According to WC, hexagonal GaBaGe in P6$_3$/mmc, #194 has a density of states within about 0.4 eV of the Fermi level of 0.465 states/eV per atom.
According to r2SCAN+SOC, Nb14PtSn in Cmmm has a density of states within about 0.4 eV of the Fermi level of 0.957 states/eV per atom.
According to r2SCAN+rVV10, trigonal Mn$_9$Si$_2$Ge in P$\bar{3}$m1, #164 has a density of states within about 0.4 eV of the Fermi level of 0.787 states/eV per atom, a spin polarisation near the Fermi level of -18.74 %, a largest spin moment on one atom of 2.965 μB and an energy of mixing from Mn3Ge and Mn3Si in the Pm-3m structure of 10.78 meV/atom.
According to r2SCAN, orthorhombic Sn$_2$CuNiPd$_4$ in Pmmm, #47 has a density of states within about 0.4 eV of the Fermi level of 0.383 states/eV per atom.
At the optB88-vdW level, a neutral C interstitial in LaRh6Se8 in R-3 (30-atom cell) shows a density of states within about 0.4 eV of the Fermi level of 0.444 states/eV per atom.
At the r2SCAN level, an arsenic-on-molybdenum substitution (AsMo) in A15 AlMo$_3$ (1 in 24) shows a density of states within about 0.4 eV of the Fermi level of 0.491 states/eV per atom.
At the r2SCAN-L level, LiBa2PtO6 in Fm-3m shows a density of states within about 0.4 eV of the Fermi level of 0.767 states/eV per atom.
According to HSE06, an iron-on-manganese substitution (FeMn) in cubic Ir$_7$Mn$_4$Ge$_6$ in Im$\bar{3}$m, #229 (1 in 8) (remark: not the ground state) has a density of states within about 0.4 eV of the Fermi level of 0.252 states/eV per atom, a spin polarisation near the Fermi level of 35.86 %, a net spin moment of the cell of 38.9 μB and a largest spin moment on one atom of 4.470 μB.